Simulation summary

With r²SCAN-D4//ωB97X-D3(BJ), we obtain for the gas-phase dissociative electron attachment e⁻ + Ni(CO)(CNMe) → Ni(CO) + CNMe⁻ (as loosely held pieces) (CNMe: methyl isocyanide) (remark: not checked against measurements) a minimum energy thermochemically required for the reaction at 0 K of 2.45 eV. With CCSD(T)//ωB97X-D3(BJ), we obtain for gas-phase CO⁺ formation via e⁻ + Rh(CO)(PF3) → Rh(PF3) + CO⁺ + 2e⁻ (remark: not checked against measurements; some of this molecule's thresholds have a large triples correction) a minimum energy thermochemically required for the reaction at 0 K of 15.47 eV. With ωB97M-V//ωB97X-D3(BJ), we obtain for the dissociative attachment process e + ZrF2Cl2 → F + ZrFCl2⁻ in the gas phase (remark: not checked against measurements; a ground state's spin is unsure) a minimum energy thermochemically required for the reaction at 0 K of 5.24 eV. Calculations on the gas-phase ion-pair dissociation e⁻ + Co(O)H2 → Co(O)H⁺ (rearranged) + H⁻ + e⁻ with B2GP-PLYP-D3(BJ)//ωB97X-D3(BJ) (remark: not checked against measurements; spin-contaminated; a species has a lower, rearranged form; the neutral has a lower form) yield a minimum energy thermochemically required for the reaction at 0 K of 6.50 eV.